First-principles data

amorphous InGaZnO4 generated with a cooling rate of 3 K/ps, Zn atom (bonded to 4 O; 2.46 Å from the defect) at interstitial H (charge -1; as a hydroxyl; nearest metals Zn at 2.3 Å, Zn at 2.5 Å, In at 2.6 Å, In at 2.6 Å and Ga at 3.0 Å) | LAK on r²SCAN geometries (remark: such values missed their lab check; a learned potential made the glass; it may ionize in a larger cell; metals trap two of the electrons, and in HSE06 such forms are almost never as stable as charge +1) | ⁶⁷Zn quadrupole coupling constant (C_Q): -23.0 MHz